DFT results

La4Ti2O9 (P2/c) | r2SCAN+U | enthalpy of formation: -3.56 eV atom⁻¹
cubic LiScRhBi (F-43m, #216) | r2SCAN | enthalpy of formation: -0.71 eV atom⁻¹
Heusler Ru2FeSi | r2SCAN | enthalpy of formation: -0.46 eV atom⁻¹
TiCo2Be (P4/mmm) | r2SCAN | enthalpy of formation: -0.30 eV atom⁻¹
LaFeGa6 (P4/mmm) | r2SCAN | enthalpy of formation: -0.38 eV atom⁻¹
monoclinic SrBi2NiSe5 (P2_1/c, #14) | r2SCAN | enthalpy of formation: -0.78 eV atom⁻¹
orthorhombic ScCr2Co (Pmma, #51) | r2SCAN | enthalpy of formation: -0.07 eV atom⁻¹
orthorhombic Fe2CoSn (Cmcm, #63) | r2SCAN | enthalpy of formation: 0.06 eV atom⁻¹
monoclinic La2Cu2O5 (P2/c, #13) | r2SCAN+U | enthalpy of formation: -2.40 eV atom⁻¹
orthorhombic Ba2Bi2OSe4 (Pnma, #62) | r2SCAN | enthalpy of formation: -1.50 eV atom⁻¹
orthorhombic SrNiN (Cmcm, #63) | r2SCAN | enthalpy of formation: -0.60 eV atom⁻¹
monoclinic PdIn2SiSe6 (P2/c, #13) | r2SCAN+rVV10 | enthalpy of formation: -0.57 eV atom⁻¹
rhombohedral Ba2SnGeO6 (R-3m, #166) | r2SCAN | enthalpy of formation: -2.45 eV atom⁻¹
monoclinic ZnScNb2N5 (Cm, #8) | r2SCAN | enthalpy of formation: -1.09 eV atom⁻¹
TaCO4 (I41/a) | r2SCAN+rVV10 | enthalpy of formation: -2.25 eV atom⁻¹
SrInO2(NO2) (P4bm) | r2SCAN | enthalpy of formation: -1.53 eV atom⁻¹
monoclinic BaCaSn2Sb4 (Pm, #6) | r2SCAN | enthalpy of formation: -0.57 eV atom⁻¹
tetragonal Ba2Mn3CuAs3Te (P4/nmm, #129) | r2SCAN | enthalpy of formation: -0.94 eV atom⁻¹
tetragonal CoInIrS4 (P4_122, #91) | r2SCAN+rVV10 | enthalpy of formation: -0.55 eV atom⁻¹
tetragonal silver indium sulfide (I4_1/amd, #141) | r2SCAN | enthalpy of formation: -0.49 eV atom⁻¹
tetragonal Sc2Mo3 (I4/mmm, #139) | r2SCAN | enthalpy of formation: 0.08 eV atom⁻¹
monoclinic Ba2As (P2_1/c, #14) | r2SCAN+rVV10 | enthalpy of formation: -1.12 eV atom⁻¹
In4C4PH12ClF12 (F-43m) | r2SCAN | enthalpy of formation: -1.43 eV atom⁻¹
Sb4Se5S (P21/m) | r2SCAN+rVV10 | enthalpy of formation: -0.29 eV atom⁻¹